Simulation summary

orthorhombic SrPdGa4 in Cmcm, no. 63 by PET-OMat-S (machine-learned potential) → B_0 54 GPa
tetragonal Cr12GaSn2 in I4/m, no. 87 by hybrid DFT (HSE06) → average DOS within approximately ±0.4 eV of the Fermi level 0.371 states/eV per atom, mixing energy relative to Cr4Sn and Cr4Ga in the I4/m structure -2.579 meV per atom
monoclinic Sr6Co2C6P5N in Pm, no. 6 by DFT (r2SCAN) → cell volume per atom 21.8 A^3/atom
orthorhombic TiOBr in Pmmn, no. 59, Cl dopant on a Br site, site fraction 1/8 by MACE-MPA-0 (machine-learned potential) (remark: doubtful: it includes the strain energy of another functional's geometry) → substitution energy -0.46 eV
Co2AuSn4 in R-3m, Cu substituting for Co, 1 in 8 by rMS-RPBEl → average DOS within approximately ±0.4 eV of the Fermi level 0.496 states/eV per atom
monoclinic ZrTiGe2O8 in Cm, no. 8, neutral H at an interstitial site, 36-atom cell, chemical potentials of the pure elements by MACE-MPA-0 (machine-learned potential) → E_f -0.77 eV
hexagonal UFe3B2 in P6/mmm, no. 191, neutral vacant U site, 36-atom supercell by DFT (PBEsol) → avg. 1NN radial relaxation around the defect (+ outward, − inward) -0.026 Å, maximum host-atom displacement 0.285 Å
trigonal Ag3O in P-31m, no. 162, neutral vacant O site, O-rich limit, 24-atom supercell by MS0 (remark: doubtful: it includes the strain energy of another functional's geometry) → E_f 0.63 eV
triclinic ordered Sn0.25Ge0.75 in P-1, no. 2, P dopant on a Sn site (next to 2 Ge and 2 Sn), site fraction 1/8 by DFT (r2SCAN) (remark: doubtful) → substitution energy 0.15 eV
monoclinic WTiSiGe3 in C2, no. 5, (100)-oriented surface, 6.3-Å-thick slab by DFT (PBEsol) → E_vac − E_F 4.46 eV
orthorhombic ordered Rb0.5Na2.5As in Immm, no. 71, (010)-oriented surface, 4.5-Å-thick slab by hybrid DFT (HSE06) → calculated smallest valence-to-conduction band gap at the same k-point 0.917 eV
Mg2Ti3In in Amm2 by vdW-DF (remark: doubtful: it includes the strain energy of another functional's geometry) → ΔE_f 0.12 eV atom⁻¹